First-principles data

formula; space group; functional; result
Hf-Zr-In compound Hf3Zr2In3; Pmmm; r2SCAN; "electrons per atom (filled shells, Hf 5d) 3.0; band centre from the Fermi level (filled shells, Hf 5d) -1.52 eV; electrons per atom (filled shells, Zr 4d) 3.2; band centre from the Fermi level (filled shells, Zr 4d) -1.47 eV; electrons per atom (filled shells, In 5s) 1.0; band centre from the Fermi level (filled shells, In 5s) -6.20 eV"
MgAu2(SO4)4; Fdd2; HSE06; calculated band gap 3.59 eV
Cr-Co-Ir compound Cr2Co3Ir3; P-6m2; r2SCAN; "states at Fermi level with spin-orbit coupling 0.70 per eV per atom; cohesive energy with spin-orbit coupling 5.09 eV/atom"
Nb3Rh2In3; P-62m; r2SCAN; "nearest neighbours (Nb–Rh) 2.74 Å; nearest neighbours (Rh–In) 2.93 Å"
dysprosium platinum arsenide DyPtAs; P63/mmc; r2SCAN; "unscreened plasma energy of free electrons 3.00 eV; least unscreened plasma energy over polarisations 2.70 eV; lowest plasmon 14.87 eV; sunlight absorbed by an opaque piece 52 %; daylight through a 10 nm film 31 %; width of hyperbolic range 0.00 eV"
bismuth tantalum oxide BiTa7O19; P6322; r2SCAN; "mean Bader basin volume (Bi) 18.2 Å³; mean Bader basin volume (Ta) 8.9 Å³; mean Bader basin volume (O) 13.2 Å³"
Sc-Rh-Al compound Sc4RhAl3; P4/mmm; r2SCAN; "mean Bader basin volume (Sc) 11.9 Å³; mean Bader basin volume (Rh) 25.4 Å³; mean Bader basin volume (Al) 25.1 Å³"
titanium molybdenum carbide TiMoC2; R3m; r2SCAN; "interband ε2 (0.5 eV) 6.9; interband ε2 (0.75 eV) 7.0; interband ε2 (1 eV) 6.7; interband ε2 (1.25 eV) 6.4; interband ε2 (1.5 eV) 8.6; interband ε2 (2 eV) 40"
calcium copper indium germanide Ca3CuIn3Ge2; P-62m; r2SCAN; "field gradient Vzz (Ca) -0.92 ×10²¹ V/m²; field gradient's asymmetry (Ca) 0.63; quadrupole coupling size (Ca) 0.910 MHz; highest NQR line (Ca) 0.187 MHz; field gradient Vzz (Cu) 0.75 ×10²¹ V/m²; field gradient's asymmetry (Cu) 0.00"
BaPtAs2O8; C2/m; r2SCAN; "elastic constant (C11) 89.3 GPa; elastic constant (C12) 35.0 GPa; elastic constant (C13) 33.6 GPa; elastic constant (C22) 188 GPa; elastic constant (C23) 69.9 GPa; elastic constant (C33) 109 GPa"
Lu2O2Se; P63/mmc; r2SCAN; "field gradient Vzz (Lu) -0.24 ×10²¹ V/m²; field gradient's asymmetry (Lu) 0.00; quadrupole coupling size (Lu) 20.3 MHz; highest NQR line (Lu) 4.35 MHz; field gradient Vzz (O) -1.92 ×10²¹ V/m²; field gradient's asymmetry (O) 0.00"
RbKIn2Te4; I422; r2SCAN+rVV10; mean electron mass 0.31 electron masses
In2(O2)F6; Fmmm; r2SCAN+rVV10; "quadrupole coupling size (O) 8.96 MHz; highest NQR line (O) 2.69 MHz"
Mg-Pd compound Mg5Pd; Pmma; r2SCAN; "mean Bader charge (Mg) 0.85 e; mean Bader charge (Pd) -4.25 e"
TaAg3Br2Cl6; C2/m; r2SCAN+rVV10; "hole mass (at 8° from the normal to the bc plane) 0.58 m_e; hole mass (along b) 1.7 m_e; hole mass (at 8° from c) 2.9 m_e"
NbTe3O9; Cc; r2SCAN; "electrons per atom (filled shells, O 2p) 4.9; band centre from the valence band top (filled shells, O 2p) -3.39 eV"
CuK2GeBr5; Cmc21; r2SCAN+rVV10; "electrons per atom (filled shells, K 3p) 6.0; band centre from the valence band top (filled shells, K 3p) -13.93 eV; electrons per atom (filled shells, Cu 3d) 9.9; band centre from the valence band top (filled shells, Cu 3d) -0.94 eV; electrons per atom (filled shells, Ge 4s) 2.0; band centre from the valence band top (filled shells, Ge 4s) -7.51 eV"
WMoMn2P4; P-6m2; r2SCAN; "elastic constant (C11) 248 GPa; elastic constant (C12) 53.6 GPa; elastic constant (C13) 113 GPa; elastic constant (C33) 325 GPa; elastic constant (C44) 169 GPa"
ordered Mg0.5Zn0.5Fe2O4; R3m; r2SCAN+U; "shear modulus 78.7 GPa; Young's modulus 207 GPa; Poisson ratio 0.31; density 4.92 g/cm³; hydrostatic bulk modulus 183 GPa; universal anisotropy index 0.32"
FePuF6; P-1; r2SCAN+U; "site moments (Fe) 4.06 μB; site moments (Pu) -4.35 μB"
Ta-Ga-Sn compound Ta5Ga2Sn; I4/mcm; r2SCAN; energy of formation -0.24 eV per atom
Fr4As2O5; Cm; r2SCAN+rVV10; volume 25.9 Å³ per atom
aluminum bismuth phosphide Al2BiP; I-42d; r2SCAN+rVV10; distance to the next valence band 0.11 eV
niobium vanadium sulfide NbV2S; Cmcm; r2SCAN; volume 13.7 Å³ per atom
Sc2RuAg2; I4/mmm; r2SCAN; states at the Fermi level 0.49 per eV per atom
Mg-Pt-Ag compound Mg6Pt2Ag; P-3m1; r2SCAN; energy of formation -0.50 eV per atom
Au-Al-Bi compound Au8Al2Bi; C2/m; r2SCAN; "electrons per atom (filled shells, Bi 6p) 3.3; band centre from the Fermi level (filled shells, Bi 6p) -3.65 eV"
TlGeClF2; P21/m; r2SCAN+rVV10; calculated band gap 3.71 eV
PdGa2Br6Cl2; C2/m; r2SCAN+rVV10; "electron density of states mass 9.5 m_e; effective density of conduction states at 300 K 7.3e+20 per cm³; distance to the next conduction band 2.06 eV; hole mass 8.2 m_e; hole density of states mass 9.6 m_e; effective density of valence states at 300 K 7.4e+20 per cm³"
Ba-Rh-In compound BaRh3In2; P6/mmm; r2SCAN; "states at the Fermi level per eV per atom of its element (Ba 5d) 0.22; states at the Fermi level per eV per atom of its element (Rh 4d) 0.66; states at the Fermi level per eV per atom of its element (In 5s) 0.048; states at the Fermi level per eV per atom of its element (In 5p) 0.28"
C8H8FNO; Cc; r2SCAN+rVV10; bulk modulus 13 GPa
PtY8Sb3Te4; R-3m; r2SCAN+rVV10; "magnetisation 0.044 T; spin polarisation at Fermi level -29 %"